Simulation summary

Formula & Space group & Method & Cell volume per atom [Å3/atom] \\
\hline
Sc$_{6}$GeTe$_{2}$S$_{3}$ & C2 & PET-OMat-S (machine-learned potential) & 21 \\